Calculated properties

Within DFT (r2SCAN), YMgCo2Ni2 (space group Imm2) is found to have a calculated electronic band gap of 0.00 eV.
Within GW (G₀W₀@r2SCAN), monoclinic LuYO2(O2) (space group #8) (start: r²SCAN) is found to have a calculated electronic band gap of 6.36 eV.
orthorhombic Hg2BeTe3 (space group #36) was studied in Slack's formula on r2SCAN+rVV10's elastic constants, where its Slack-model lattice thermal conductivity κL at 300 K equals 1.18 W m-1 K-1.
Within DFT (r2SCAN), tetragonal Sc5SbTe4 (space group #87) is found to have a crystal density of 5.58 g/cm3, an E_hull (compound itself excluded from the hull) of 55 meV/atom, a cohesion energy of 4.43 eV/atom and a DOS at the Fermi level of 0.71 per eV per atom.